With r²SCAN, we obtain for trigonal BaGaSnH (P3m1, No. 156) a number of 5s electrons per tin atom in filled states of 1.4, a Sn 5s-band center vs. VBM (occupied states) of -7.14 eV, a number of 5p electrons per tin atom in filled states of 3.3, a Sn 5p-band center vs. VBM (occupied states) of -1.78 eV, a number of 1s electrons per hydrogen atom in filled states of 1.2 and a H 1s-band center vs. VBM (occupied states) of -4.56 eV.

With r²SCAN, we obtain for rhombohedral Sr$_4$N$_2$IF (R$\bar{3}$m, No. 166) a number of 2p electrons per nitrogen atom in filled states of 4.9, a N 2p-band center vs. VBM (occupied states) of -0.31 eV, a number of 5p electrons per iodine atom in filled states of 5.7, an I 5p-band center vs. VBM (occupied states) of -3.16 eV, a number of 2p electrons per fluorine atom in filled states of 5.8 and a F 2p-band center vs. VBM (occupied states) of -5.89 eV.

Calculations on Ca4PuS5 (I4/mmm) with r²SCAN yield a number of 6d electrons per plutonium atom in filled states of 2.1, a number of 5f electrons per plutonium atom in filled states of 5.6, a band center ε_5f − E$_F$ of occupied Pu states of -0.75 eV, a number of 3p electrons per sulfur atom in filled states of 5.2 and a band center ε_3p − E$_F$ of occupied S states of -4.28 eV.

Calculations on Nb3VS8 (R-3m) with r2SCAN+rVV10 yield a number of 4d electrons per niobium atom in filled states of 3.9, a number of 3d electrons per vanadium atom in filled states of 3.7, a band center ε_3d − E$_F$ of occupied V states of -2.22 eV, a number of 3p electrons per sulfur atom in filled states of 4.4 and a band center ε_3p − E$_F$ of occupied S states of -3.46 eV.

With r²SCAN, we obtain for tetragonal MnFeRu$_2$ (P4/mmm, No. 123) a number of 3d electrons per manganese atom in filled states of 5.5, a band center ε_3d − E$_F$ of occupied Mn states of -2.99 eV, a number of 3d electrons per iron atom in filled states of 6.4, a band center ε_3d − E$_F$ of occupied Fe states of -3.61 eV, a number of 4d electrons per ruthenium atom in filled states of 7.5 and a band center ε_4d − E$_F$ of occupied Ru states of -2.75 eV.

Calculations on LaZn4Ge3 (P4/mmm) with r²SCAN yield a number of 4s electrons per germanium atom in filled states of 1.6, a band center ε_4s − E$_F$ of occupied Ge states of -9.45 eV, a number of 4p electrons per germanium atom in filled states of 3.6 and a band center ε_4p − E$_F$ of occupied Ge states of -3.78 eV.

With r²SCAN, we obtain for Ba2Pd6InBi (C2/m) a number of 5p electrons per indium atom in filled states of 2.2, a band center ε_5p − E$_F$ of occupied In states of -2.48 eV, a number of 6s electrons per bismuth atom in filled states of 1.7, a band center ε_6s − E$_F$ of occupied Bi states of -11.55 eV, a number of 6p electrons per bismuth atom in filled states of 3.7 and a band center ε_6p − E$_F$ of occupied Bi states of -3.08 eV.

Calculations on monoclinic CsLaGe$_2$O$_6$ (C2/c, No. 15) with r²SCAN yield a number of 5p electrons per cesium atom in filled states of 5.9, a Cs 5p-band center vs. VBM (occupied states) of -5.98 eV, a number of 5d electrons per lanthanum atom in filled states of 1.1, a La 5d-band center vs. VBM (occupied states) of -2.35 eV, a number of 4f electrons per lanthanum atom in filled states of 0.2 and a La 4f-band center vs. VBM (occupied states) of -1.25 eV.

With r²SCAN, we obtain for tetragonal Sr$_2$Zn$_4$Ga$_3$Ge (P$\bar{4}$m2, No. 115) a number of 4s electrons per germanium atom in filled states of 1.7, a band center ε_4s − E$_F$ of occupied Ge states of -8.30 eV, a number of 4p electrons per germanium atom in filled states of 3.4 and a band center ε_4p − E$_F$ of occupied Ge states of -2.96 eV.

With r²SCAN, we obtain for Pd6Zn5As (Immm) a number of 4p electrons per arsenic atom in filled states of 3.8 and a band center ε_4p − E$_F$ of occupied As states of -4.57 eV.

With r²SCAN, we obtain for trigonal La$_3$Ag$_2$Al (P$\bar{3}$m1, No. 164) a number of 5d electrons per lanthanum atom in filled states of 2.2, a band center ε_5d − E$_F$ of occupied La states of -1.76 eV, a number of 4f electrons per lanthanum atom in filled states of 0.1, a band center ε_4f − E$_F$ of occupied La states of -1.34 eV, a number of 4d electrons per silver atom in filled states of 9.7 and a band center ε_4d − E$_F$ of occupied Ag states of -5.03 eV.

Calculations on hexagonal Nb$_3$VTe$_6$ (P6$_3$22, No. 182) with r2SCAN+rVV10 yield a number of 4d electrons per niobium atom in filled states of 4.4, a band center ε_4d − E$_F$ of occupied Nb states of -2.56 eV, a number of 3d electrons per vanadium atom in filled states of 3.9, a band center ε_3d − E$_F$ of occupied V states of -2.06 eV, a number of 5s electrons per tellurium atom in filled states of 1.7 and a band center ε_5s − E$_F$ of occupied Te states of -11.95 eV.

Calculations on orthorhombic Ba$_2$VN$_3$ (Cmce, No. 64) with r²SCAN yield a number of 5p electrons per barium atom in filled states of 5.9, a Ba 5p-band center vs. VBM (occupied states) of -12.09 eV, a number of 3d electrons per vanadium atom in filled states of 3.3, a V 3d-band center vs. VBM (occupied states) of -2.60 eV, a number of 2p electrons per nitrogen atom in filled states of 4.4 and a N 2p-band center vs. VBM (occupied states) of -1.82 eV.

With r2SCAN+U, we obtain for trigonal BaCoRuO$_6$ (P312, No. 149) a number of 2p electrons per oxygen atom in filled states of 4.8 and an O 2p-band center vs. VBM (occupied states) of -3.22 eV.

Calculations on cubic Ba$_2$TiNbO$_6$ (Fm$\bar{3}$m, No. 225) with r2SCAN+U yield a number of 2p electrons per oxygen atom in filled states of 5.0 and an O 2p-band center vs. VBM (occupied states) of -5.16 eV.

Calculations on monoclinic RbRaNbS$_4$ (P2$_1$/m, No. 11) with r2SCAN+rVV10 yield a number of 4p electrons per rubidium atom in filled states of 6.0, a Rb 4p-band center vs. VBM (occupied states) of -9.69 eV, a number of 4d electrons per niobium atom in filled states of 3.9, a number of 3p electrons per sulfur atom in filled states of 4.8 and a S 3p-band center vs. VBM (occupied states) of -1.42 eV.

Calculations on V12PdSi3 (Pmmm) with r²SCAN yield a number of 3d electrons per vanadium atom in filled states of 4.0, a band center ε_3d − E$_F$ of occupied V states of -1.64 eV, a number of 4d electrons per palladium atom in filled states of 9.0, a band center ε_4d − E$_F$ of occupied Pd states of -4.80 eV, a number of 3p electrons per silicon atom in filled states of 3.2 and a band center ε_3p − E$_F$ of occupied Si states of -3.65 eV.

Calculations on orthorhombic Sr$_3$Sn$_5$ (Cmcm, No. 63) with r²SCAN yield a number of 5s electrons per tin atom in filled states of 1.6, a band center ε_5s − E$_F$ of occupied Sn states of -7.07 eV, a number of 5p electrons per tin atom in filled states of 3.1 and a band center ε_5p − E$_F$ of occupied Sn states of -2.36 eV.

With r²SCAN, we obtain for monoclinic Pt$_2$As (C2/m, No. 12) a number of 5d electrons per platinum atom in filled states of 8.8, a band center ε_5d − E$_F$ of occupied Pt states of -3.40 eV, a number of 4s electrons per arsenic atom in filled states of 1.7, a band center ε_4s − E$_F$ of occupied As states of -11.75 eV, a number of 4p electrons per arsenic atom in filled states of 3.3 and a band center ε_4p − E$_F$ of occupied As states of -4.84 eV.

With r2SCAN+U, we obtain for monoclinic Al$_2$V$_4$O$_9$ (C2/c, No. 15) a number of 3p electrons per aluminum atom in filled states of 0.6, an Al 3p-band center vs. VBM (occupied states) of -6.05 eV, a number of 3d electrons per vanadium atom in filled states of 3.1, a V 3d-band center vs. VBM (occupied states) of -2.52 eV, a number of 2p electrons per oxygen atom in filled states of 5.1 and an O 2p-band center vs. VBM (occupied states) of -4.69 eV.

Calculations on rhombohedral V$_6$C$_3$N (R3, No. 146) with r²SCAN yield a number of 3d electrons per vanadium atom in filled states of 3.8, a band center ε_3d − E$_F$ of occupied V states of -2.66 eV, a number of 2p electrons per carbon atom in filled states of 3.3, a band center ε_2p − E$_F$ of occupied C states of -4.51 eV, a number of 2p electrons per nitrogen atom in filled states of 4.1 and a band center ε_2p − E$_F$ of occupied N states of -6.13 eV.

Calculations on tetragonal Nb$_2$VFe$_5$B$_2$ (P4/mbm, No. 127) with r²SCAN yield a number of 2p electrons per boron atom in filled states of 2.7 and a band center ε_2p − E$_F$ of occupied B states of -4.24 eV.

With r²SCAN, we obtain for rhombohedral RbBa$_2$Mg$_2$F$_9$ (R3m, No. 160) a number of 4p electrons per rubidium atom in filled states of 6.0, a Rb 4p-band center vs. VBM (occupied states) of -6.56 eV, a number of 5p electrons per barium atom in filled states of 5.9, a Ba 5p-band center vs. VBM (occupied states) of -8.56 eV, a number of 2p electrons per fluorine atom in filled states of 5.8 and a F 2p-band center vs. VBM (occupied states) of -1.10 eV.

Calculations on rhombohedral La$_3$Ag$_2$Ga$_7$ (R$\bar{3}$m, No. 166) with r²SCAN yield a number of 4s electrons per gallium atom in filled states of 1.1, a band center ε_4s − E$_F$ of occupied Ga states of -6.32 eV, a number of 4p electrons per gallium atom in filled states of 2.1 and a band center ε_4p − E$_F$ of occupied Ga states of -3.07 eV.

With r²SCAN, we obtain for orthorhombic Tm$_3$Cu$_4$Sn$_4$ (Immm, No. 71) a number of 5d electrons per thulium atom in filled states of 2.2, a band center ε_5d − E$_F$ of occupied Tm states of -2.54 eV, a number of 3d electrons per copper atom in filled states of 9.7, a band center ε_3d − E$_F$ of occupied Cu states of -3.29 eV, a number of 5s electrons per tin atom in filled states of 1.3 and a band center ε_5s − E$_F$ of occupied Sn states of -8.05 eV.

Calculations on triclinic TlCu$_2$MoCl$_8$ (P$\bar{1}$, No. 2) with r2SCAN+U+rVV10 yield a number of 6s electrons per thallium atom in filled states of 2.0, a Tl 6s-band center vs. VBM (occupied states) of -3.77 eV, a number of 6p electrons per thallium atom in filled states of 0.7, a number of 3d electrons per copper atom in filled states of 9.6, a Cu 3d-band center vs. VBM (occupied states) of -1.60 eV and a number of 4d electrons per molybdenum atom in filled states of 4.4.

With r²SCAN, we obtain for elpasolite Cs$_2$NaEuF$_6$ a number of 2p electrons per fluorine atom in filled states of 5.7 and a F 2p-band center vs. VBM (occupied states) of -2.45 eV.

Calculations on V4Cr2Ga (R-3m) with r²SCAN yield a number of 3d electrons per vanadium atom in filled states of 4.0, a band center ε_3d − E$_F$ of occupied V states of -1.27 eV, a number of 3d electrons per chromium atom in filled states of 5.1, a band center ε_3d − E$_F$ of occupied Cr states of -1.77 eV, a number of 4s electrons per gallium atom in filled states of 1.2 and a band center ε_4s − E$_F$ of occupied Ga states of -7.16 eV.

Calculations on Rb2Pd(NO2)2Cl2 (Cmce) with r²SCAN yield a number of 4p electrons per rubidium atom in filled states of 6.0, a Rb 4p-band center vs. VBM (occupied states) of -10.08 eV, a number of 4d electrons per palladium atom in filled states of 8.7, a Pd 4d-band center vs. VBM (occupied states) of -2.11 eV, a number of 2p electrons per nitrogen atom in filled states of 2.4 and a N 2p-band center vs. VBM (occupied states) of -8.03 eV.

Calculations on tetragonal RuAl$_2$ (I4/mmm, No. 139) with r²SCAN yield a number of 4d electrons per ruthenium atom in filled states of 7.6, a band center ε_4d − E$_F$ of occupied Ru states of -3.11 eV, a number of 3p electrons per aluminum atom in filled states of 2.1 and a band center ε_3p − E$_F$ of occupied Al states of -4.45 eV.

With r²SCAN, we obtain for HfCu2Zn10 (Fmmm) a number of 5d electrons per hafnium atom in filled states of 3.9, a band center ε_5d − E$_F$ of occupied Hf states of -2.02 eV, a number of 3d electrons per copper atom in filled states of 9.8, a band center ε_3d − E$_F$ of occupied Cu states of -3.43 eV, a number of 3d electrons per zinc atom in filled states of 10 and a band center ε_3d − E$_F$ of occupied Zn states of -7.73 eV.

Calculations on triclinic C$_{10}$H$_{17}$Cl$_4$N$_3$V (P$\bar{1}$, No. 2) with r2SCAN+rVV10 yield a number of 2p electrons per carbon atom in filled states of 2.8, a C 2p-band center vs. VBM (occupied states) of -5.90 eV, a number of 3p electrons per chlorine atom in filled states of 5.3 and a Cl 3p-band center vs. VBM (occupied states) of -3.51 eV.